{"compound": "Ho2Te3", "space_group": "Fddd, orthorhombic", "method": "r2SCAN+rVV10", "effective mass of electrons along the crystallographic a axis [mₑ]": 0.31, "electron effective mass along the c axis [mₑ]": 0.31, "electron effective mass along the b axis [mₑ]": 0.34}
{"compound": "BaZnOSe", "space_group": "P3m1, trigonal", "method": "r2SCAN", "effective mass of electrons in the (001) plane [mₑ]": 0.17, "electron effective mass along the c axis [mₑ]": 0.57}
{"compound": "Tb5C2Br9", "space_group": "P21/c, monoclinic", "method": "r2SCAN+rVV10", "electron effective mass at 17° from c* [mₑ]": 2.9, "electron effective mass along a direction 17° from [100] [mₑ]": 19}
{"compound": "TlOsTaO6", "space_group": "Cm, monoclinic", "method": "r2SCAN", "electron effective mass at 15° from c* [mₑ]": 3.7, "electron effective mass along the b axis [mₑ]": 5.4, "electron effective mass along a direction 15° from [100] [mₑ]": 26}